Calculated properties

Mo(110) surface with a 1/2 ML (2×1) oxygen overlayer in threefold sites, O atom (in OH; bonded to H, and to 3 Mo of the surface; one of 2 alike) of reacted H2O2 (split into 2 × OH (on Mo)), coverage = 0.89/nm2
functional: r2SCAN+rVV10
remark: other products may be lower
bond length d(O-H): 0.97 angstrom
min. O-Mo bond length (to surface): 2.11 angstrom
distance from O to the farthest surface Mo atom bonded to it: 2.25 angstrom
height above the topmost non-hydrogen atom of the adsorbate-free surface: 0.3 angstrom

gas-phase reaction SnH3(OMe) → SnH2 + MeOH
functional: transition-state theory on CCSD(T)//PBE0-D3(BJ)
remark: not checked against measurements
log10 k∞ (s⁻¹) at 200 °C: -8.0
log10 k∞ (s⁻¹) at 300 °C: -4.2
log10 k∞ (s⁻¹) at 400 °C: -1.5

gas-phase EI fragmentation GaCl<sub>3</sub>(PH<sub>3</sub>) + e⁻ → [GaCl<sub>2</sub>(PH<sub>3</sub>)]⁺ + Cl + 2e⁻
functional: B2GP-PLYP-D3(BJ)//ωB97X-D3(BJ)
remark: not checked against measurements
thermodynamic threshold (T = 0 K): 11.01 eV

α-cristobalite SiO<sub>2</sub>(101) slab with single (Q3) silanols at a coverage of 4.9 nm⁻², Hf atom (in Cl2HHfO; bonded to O and 2 Cl, and to 2 O of the surface) of the adsorbed product of the step O-HfCl3* + H2O → O-HfCl2(OH)* + HCl (earlier: HfCl4 binds at O-H and loses Cl as HCl), coverage = 0.61/nm2
functional: r2SCAN on r2SCAN+rVV10 geometries
remark: the product may have lower forms
initial-state Bader charge of Hf (no core hole): 2.52 e
Bader atomic charge q(Hf) in the core-hole final state, hole charge counted: 2.62 e
gain in QTAIM electron population of the adsorbate due to the core hole (exaggerates the charge transfer): 0.32

N dopant at the O site of amorphous Ga-Zn-O with cation ratio Ga:Zn = 1:2, O site initially coordinated by four Zn (1.90, 1.92, 1.95, 2.04 Å), Fermi level at the CBM, chemical potentials from ½N<sub>2</sub> and ½O<sub>2</sub>
functional: DFT (r2SCAN)
remark: a learned potential made the glass; not checked against measurements, and a related check on crystals missed; a single hole may be bound too weakly; one site in one model
formation energy of the defect in the 0 charge state: 4.66 eV

InGaZnO4 (P2/m), Hf on In's site next to a vacancy of Zn, Ga and Zn ordered in rows, charge 0, spin 1/2, on the In site with 6 O at a mean 2.19 Å, about C1 symmetry, nucleus: Zn with 4 O at 1.97 to 1.99 Å, 1.99 Å from the atom with the most spin
functional: DD-PBE0 on HSE06 geometries
remark: this charge is never the stable one; the isotropic part lacks core polarization
isotropic hyperfine coupling constant of ⁶⁷Zn: -15.5 MHz
⁶⁷Zn dipolar hyperfine coupling T (A∥ = a<sub>iso</sub> + 2T): -1.15 MHz

Cu (copper) (#225), substitutional-interstitial Ag-C pair (Ag on the Cu site), supercell of 108 sites, pair distance 4.04 Å, 1 shared host neighbour, C with 6 neighbouring Cu
functional: DFT (r2SCAN)
d<sub>min</sub>(C-Cu): 1.90 angstrom

gaseous SnO(OH), name: hydroxooxotin
functional: ωB97M-V without VV10//ωB97X-D3(BJ)
μ: 1.69 D

sinoite (disilicon dinitride oxide), Fe<sub>Si</sub> defect, charge -2, spin 2, about C1 symmetry, nucleus: O with 1 Si at 1.56 Å and 1 Fe at 1.88 Å, 1.88 Å from the atom with the most spin
functional: hybrid DFT (HSE06)
Fermi contact hyperfine coupling a<sub>iso</sub> of ¹⁷O: -9.60 MHz
¹⁷O axial hyperfine parameter b with A∥ = a + 2b: -1.12 MHz
electric quadrupole interaction constant eQV_zz/h of O-17: -2.39 MHz
electric field gradient asymmetry parameter: 0.11
integrated spin magnetization in the atom's Voronoi volume: 0.091 electrons
net s-electron spin within the atom's projector augmented-wave sphere: 0.004 electrons

SrTiO<sub>3</sub>–SrSnO<sub>3</sub> perovskite superlattice with (001) orientation, 1/1 cation-layer stacking, stress-free
functional: DFT (LDA)
remark: not checked against measurements
energy with respect to 0.5 SrTiO<sub>3</sub> + 0.5 SrSnO<sub>3</sub> in their perovskite phases: 34.6 meV per formula unit

monoclinic (P21/c) Hf0.5Zr0.5O2 with Ga on 6.25% of the cation sites and Ta on 6.25% of the cation sites, stress-free, one quasi-random Hf14Zr14Ga2Ta2O64 cell
functional: DFT-PBEsol
remark: not checked against measurements
ε<sub>∞</sub> (mean): 5.17

one Re atom on a free-standing graphene monolayer with a divacancy and 4 substitutional N at its rim
functional: r2SCAN+rVV10
remark: this method missed its lab check
E<sub>f</sub> at the lowest-energy site (μ_Re = bulk Re): 0.80 eV
E<sub>TS</sub> for penetration vs. bulk Re: 0.85 eV
ΔE<sub>min</sub> (ref. adatom on pristine sheet): -7.00 eV
energy relative to an adatom on the pristine sheet at the transition state for passing through: -6.95 eV

bare Ir(111), Si atom (in C6H14NSi; bonded to N, and to 3 Ir of the surface) of reacted SiH3(NiPr2) (split into C6H14NSi (on Ir) and 3 × H (on Ir)), coverage 0.98 per nm²
functional: PBEsol ΔSCF on r2SCAN+rVV10 geometries
remark: its lab check passed, but had no case like this; other products may be lower
Si 2p3/2 core-level binding energy relative to E<sub>F</sub> (calibrated against one experimental peak): 99.84 eV

amorphous In-Ga-Zn-O (In:Ga:Zn = 2:1:3), O atom (neighbours Ga at 1.84 Å (which has 3 O), Zn at 2.00 Å (4 O), In at 2.40 Å (5 O), In at 2.46 Å (6 O); 2.54 Å from the defect) at an O vacancy (charge +1; the missing O was bonded to 1 Ga and 3 Zn; nearest metals Ga at 1.8 Å, Zn at 1.9 Å, Zn at 2.4 Å, Zn at 2.4 Å and Zn at 3.3 Å)
functional: LAK on r2SCAN geometries
remark: not checked against measurements; a learned potential made the glass; it may ionize in a larger cell; this form is never the stable one in HSE06
Fermi contact coupling A<sub>iso</sub> of ¹⁷O: -39.0 MHz
¹⁷O hyperfine principal value (smallest in magnitude): -28.8 MHz
oxygen-17 principal hyperfine parameter A of intermediate magnitude: -28.9 MHz
¹⁷O hyperfine principal value (largest in magnitude): -59.3 MHz

wurtzite aluminum nitride, P<sub>Al</sub> defect, lowest formation energy configuration for each q
functional: DFT (r2SCAN)
remark: not checked against measurements
relaxation volume ΔV<sub>rel</sub> of the -2 charge state, Fermi energy at the valence band edge: 11.5 Å^3
V<sub>rel</sub> (q = -2, E<sub>F</sub> = CBM): -2.0 Å^3
dE_f/dε_∥ ((001) biaxial strain, tension positive, charge state -2, E<sub>F</sub> = E<sub>VBM</sub>): -313 meV/%
lowest slope of formation energy vs. tensile strain among defect orientations, uniaxial stress along [100], charge -2, Fermi level at the valence band maximum: -145 meV/%
maximum strain derivative of the defect formation energy over orientations, uniaxial tension along [100], charge state -2, Fermi level at the VBM: -45 meV/%

H-covered Si(001)-2×1, strained by −1.5% in its plane, reaction Si3H8(g) + H* → SiH3* + Si2H6(g) (exchange with a surface group; the molecule's Si atom gives one of its own H atoms to the leaving group, and takes the surface's) at a surface Si atom, 2.29 nm² cell
functional: rev-vdW-DF2//r2SCAN+rVV10
remark: not checked against measurements; a higher saddle may lie on the way
activation energy with respect to the adsorbed reactant: 1.78 eV
transition-state energy relative to the separated reactants: 1.35 eV
E<sub>a</sub>,rev (from adsorbed products): 1.92 eV
max(E<sub>j</sub> − E<sub>i</sub>) over all states i and later states j of the reaction path, including the desorbed state: 1.78 eV

a 2-atom Au cluster on a free monolayer of MoS2, with one top S in 16 missing, unreacted with the surface
functional: r2SCAN+rVV10
remark: this method missed its lab check; only one of the forms has an atom in the vacancy
energy of the heaped or upright form less the flat-lying form: -2.01 eV

gaseous Sn(tBu)⁻, triplet, anion of: (tert-butyl)tin
functional: ωB97M-V//ωB97X-D3(BJ)
remark: the singlet is spin-contaminated, so the true gap is probably about twice this
singlet energy relative to the triplet (without ZPE): 0.17 eV

non-crystalline TiO<sub>2</sub> with 4.1 surface OH groups per square nanometer, tetrakis(dimethylamido)hafnium adsorbed on a full inhibitor layer of trimethoxy(propyl)silane (bound by Si(nPr)(OMe)3 + H* → SiC5H13O2* + CH4O; 2.0 per nm²), less one molecule per cell,, supercell area of 1.46 nm²
functional: transition-state theory on HSE06-D3(BJ)//r2SCAN+rVV10
remark: not checked against measurements; one patch of a glass that a learned potential made; with estimated vibrations
Arrhenius E<sub>des</sub> for intact molecular desorption at 250 °C: 0.98 eV
base-10 logarithm of the rate constant for desorption of the intact molecule in s⁻¹ at 150 °C: 7.5
base-10 logarithm of the rate constant for desorption of the intact molecule in s⁻¹ at 250 °C: 9.7
base-10 logarithm of the rate constant for desorption of the intact molecule in s⁻¹ at 350 °C: 11.2

gaseous TiCl2(NEt2)⁻, triplet, anion of: dichloro(diethylamido)titanium
functional: ωB97X-D3(BJ)
zero-point vibrational energy (ZPVE): 3.800 eV

first transition state in the aqueous cleavage of the Si-N bond of Si(OSiH3)3-NHSiH3 (a cluster model of silicon oxynitride) by HF2⁻, 3 further explicit waters, etchant at 1 mol/L, associative path; at this point: Si-F forms
functional: B3LYP-D4/C-PCM
r(Si–N_leaving): 1.723 angstrom
absolute value of the imaginary frequency: 116 1/cm
silicon–fluorine separation along the forming bond: 2.258 angstrom
attack angle relative to the bond to the leaving group: 81 degrees

gaseous OEt, name: ethoxyl radical
functional: ωB97M-V//ωB97X-D3(BJ)
remark: not checked against measurements
negative-ion vertical detachment energy: 1.72 eV

reaction Ti(N(CH3)2)3(NH2)(Cp)* → Ti(N(CH3)2)2(NH2)(Cp)* + N(CH3)2* on N/Ti-terminated TiN(100)
functional: optB88-vdW//rev-vdW-DF2
remark: this method puts whole depositions too far uphill
reaction energy at infinite separation of the adsorbed species: -1.25 eV

Be-doped polar orthorhombic HfO<sub>2</sub> (Pca2₁) with Be on 3.12% of cation sites and charge-compensating vacancies on 1.56% of O sites, stress-free, Hf<sub>31</sub>BeO<sub>63</sub> SQS supercell, one configuration
functional: r2SCAN+rVV10
remark: not checked against measurements
K<sub>VRH</sub>: 212 GPa
Hill-averaged shear modulus: 112 GPa